| formula | space group | functional | result |
|---|---|---|---|
| trigonal Tb2O2Se | P-3m1 | r²SCAN | average Bader volume per Tb atom 14.8 Å³; average Bader volume per O atom 14.2 Å³; average Bader volume per Se atom 29.6 Å³ |
| orthorhombic Al4PdIrBa2 | Amm2 | r²SCAN | average Bader volume per Ba atom 29.2 Å³; average Bader volume per Ir atom 41.0 Å³; average Bader volume per Pd atom 33.9 Å³; average Bader volume per Al atom 15.4 Å³ |
| triclinic TaH6C2O2Br3 | P-1 | r2SCAN+rVV10 | average Bader volume per Ta atom 10.8 Å³; average Bader volume per H atom 6.2 Å³; average Bader volume per C atom 9.2 Å³; average Bader volume per O atom 12.7 Å³; average Bader volume per Br atom 36.7 Å³ |
| tetragonal MoWBiNaO8 | I-4 | r²SCAN | average Bader volume per Na atom 8.2 Å³; average Bader volume per Bi atom 16.4 Å³; average Bader volume per W atom 10.1 Å³; average Bader volume per Mo atom 9.8 Å³; average Bader volume per O atom 14.2 Å³ |
| orthorhombic NiFeTa | Imma | r²SCAN | average Bader volume per Ta atom 14.8 Å³; average Bader volume per Fe atom 11.9 Å³; average Bader volume per Ni atom 12.3 Å³ |
| monoclinic AgRh2Mg8 | C2/m | r²SCAN | average Bader volume per Mg atom 7.5 Å³; average Bader volume per Rh atom 48.0 Å³; average Bader volume per Ag atom 44.9 Å³ |
| hexagonal Mn2Cs3H9 | P63/mmc | r²SCAN | average Bader volume per Cs atom 40.4 Å³; average Bader volume per Mn atom 12.2 Å³; average Bader volume per H atom 12.9 Å³ |
| orthorhombic Co5Hf6 | Immm | r²SCAN | average Bader volume per Hf atom 15.2 Å³; average Bader volume per Co atom 18.7 Å³ |